First-principles data

Compound & Space group & System & Method & Remark & Result \\
\hline
O$_{9}$Sc$_{2}$Se$_{3}$ & P6$_{3}$/m & O vacancy (VO), on the 12i (0.17, 0.75, 0.58) site & DD-RSH-CAM & further charges may be stable & transition level above valence band (+2/+1) 2.68 eV; transition level below conduction band (+2/+1) 5.31 eV; transition level above valence band (+1/0) 3.55 eV; transition level below conduction band (+1/0) 4.44 eV \\
F$_{8}$GeSr$_{2}$ & C2/m & (010)-oriented surface, terminated by 2 F over Sr$_{2}$GeF$_{4}$ & r2SCAN meta-GGA & - & outer atoms move out from slab middle (F) -0.10 Å \\
BaIn$_{4}$Ir & Pmma & (001)-oriented surface, terminated by Ba over 2 In & r2SCAN meta-GGA & - & work function 2.7 eV \\
MoSSe & P-3m1 & Tm on the Mo site (TmMo) & HSE06 hybrid DFT & further charges may be stable; 4f levels left out & transition level above valence band (0/-1) 0.21 eV; transition level below conduction band (0/-1) 1.09 eV \\
triclinic BO$_{3}$Sm & - & (001)-oriented surface, terminated by 2 O over Sm, from the bulk band edges & r2SCAN meta-GGA & 4f levels left out & electron affinity 0.7 eV \\
Ir$_{3}$Sc$_{4}$Zn & R-3m & (0001)-oriented surface, terminated by half a plane of Zn over Sc & r2SCAN meta-GGA & - & work function 3.3 eV \\
pyrochlore Sc2Si2O7 & Fd-3m & Sc vacancy & r²SCAN with HSE06 band edges & - & unpaired electrons (charge -2) 1; unpaired electrons (charge -3) 0.00 \\
β-B$_{2}$O$_{3}$ & - & interstitial B (B$_{\mathrm{i}}$) & r²SCAN with HSE06 band edges & further charges may be stable & unpaired electrons (charge +3) 0.00; unpaired electrons (charge +2) 1; unpaired electrons (charge -1) 0.00; unpaired electrons (charge -3) 0.00 \\
CuGaS$_{4}$Sn & I-4 & (001)-oriented surface, terminated by half a plane of Ga over 2 S, from the bulk band edges & r2SCAN meta-GGA & - & ionization energy 6.4 eV \\
S$_{12}$Sn$_{5}$Sr$_{3}$ & Ia-3d & - & r²SCAN+rVV10 & - & volume 26 Å³/atom \\
Ir$_{4}$Sn$_{4}$Sr$_{3}$ & I-43m & (211)-oriented surface, terminated by Sn over 2 Sn & r2SCAN meta-GGA & - & work function 3.6 eV \\
Mg2InN & P63/mmc & (10-10) surface, ending in In (out of Mg2In) over 2 Mg (out of Mg2In) and 2 N & r2SCAN meta-GGA & - & surface energy 0.8 J/m2 \\